Compound  Space group  Functional  Remark  Formation energy from the elements [eV/atom]
SnGe2SiTe8  P-4, No. 81  HSE06  doubtful: it relaxed to a cell whose proportions differ from the given one's by over 8%  -0.09
Rh2Zr2ZnMg  Imma, No. 74  LDA  doubtful: it includes the strain energy of another functional's geometry  -0.51